Crystal & Symmetry & Method & Remark & Result \\
\hline
As$_{2}$Te$_{3}$O$_{11}$ & P-1, no. 2 & r2SCAN+D4 & without LO-TO splitting & ω$_{max}$(Γ) 865 1/cm \\
antimony selenoiodide (SbSeI) & Pnma, no. 62 & r2SCAN+rVV10 & - & electron effective mass 0.34 m_0 \\
BePt & Pm-3m, no. 221 & r2SCAN+rVV10 & - & calculated band gap E$_{g}$ 0.00 eV \\
cadmium cyanamide (CdCN$_{2}$) & R-3m, no. 166 & r2SCAN+D4 & - & heat of formation -0.05 eV per atom \\